Calculated properties

When PbICl (P4/nmm, No. 129) (gap: HSE06, wavelength: 589, thickness: 500) is calculated with r2SCAN+rVV10 with independent particles and HSE06's gap, the high-frequency dielectric constant ε∞ in the independent-particle approximation is 6.42.